## 4H-metallic silver (P63/mmc, No. 194), Ni_{Ag} (site 1 of 2), 1 in every 36 substituted
r2SCAN results
remark: doubtful: the k-mesh, or the interpolation on it, may be too coarse
cell length a: 2.877 Å
c lattice constant: 9.538 Å

## Sr5Tl3 (Fmmm)
r2SCAN results
cell length a: 12.48 Å
unit-cell edge length b: 12.48 Å
c lattice constant: 16.17 Å

## hafnium tantalum silicide HfTa2Si2 (P4/mbm, No. 127)
r2SCAN results
cell length a: 6.823 Å
c lattice constant: 3.483 Å

## lithium nickel phosphide LiNi2P2 (I4/mmm, No. 139), Mg_{Li}, 1 in every 5 substituted
r2SCAN results
cell length a: 3.755 Å
c lattice constant: 9.098 Å
average nearest-neighbor distance at the 16-coordinate dopant site: 2.906 Å
relative change in volume per atom: 0.615 %

## TiTaW2Co12 (Amm2), Hf substituting for W (site 1 of 2), 1 in 4
r2SCAN results
cell length a: 5.058 Å
unit-cell edge length b: 7.156 Å
c lattice constant: 10.11 Å
average nearest-neighbor distance at the 12-coordinate dopant site: 2.579 Å
relative change in volume per atom: 1.107 %

## manganese germanide Mn2Ge (P63/mmc, No. 194), Ag_{Mn} (11-fold site), 25% Ag-doped
r2SCAN results
cell length a: 4.438 Å
c lattice constant: 5.667 Å
average nearest-neighbor distance at the 11-coordinate dopant site: 2.825 Å
relative change in volume per atom: 17.28 %

## intermetallic AuAgIn (P3m1, No. 156)
r2SCAN results
cell length a: 3.188 Å
c lattice constant: 26.78 Å

## Cu2CdSnSSe3 (Cm)
r2SCAN results
cell length a: 8.184 Å
unit-cell edge length b: 8.186 Å
c lattice constant: 6.964 Å
crystallographic density D_x: 5.495 g cm⁻³
average nearest-neighbor distance: 2.397 Å
average distance between Sn and its 4 nearest neighbours: 2.546 Å

## intermetallic Co2In2SnBi (Cm, No. 8)
r2SCAN results
cell length a: 7.586 Å
unit-cell edge length b: 4.375 Å
c lattice constant: 7.731 Å
crystallographic density D_x: 9.254 g cm⁻³
average nearest-neighbor distance: 2.656 Å
average distance between Bi and its 4 nearest neighbours: 2.714 Å

## Ga5AlP2As4 (P3m1, No. 156), Ge_{P} (site 2 of 2), 1 in every 8 substituted
r2SCAN results
cell length a: 3.948 Å
c lattice constant: 19.61 Å
average nearest-neighbor distance at the 4-coordinate dopant site: 2.428 Å
relative change in volume per atom: 0.609 %

## intermetallic MnAu2Ga (Fm-3m, No. 225)
r2SCAN results
cell length a: 6.407 Å

## vanadium hafnium tantalum carbide VHf2TaC4 (R-3m, No. 166)
r2SCAN results
cell length a: 3.170 Å
c lattice constant: 30.89 Å